DFT results

| Crystal | Symmetry | Theory | Lowest optical phonon at the zone centre (negative if imaginary) [cm⁻¹] |
|---|---|---|---|
| MgPb$_{2}$SeTe$_{2}$ | P-3m1, trigonal | PET-OMat-S (machine-learned potential) | 42.02 |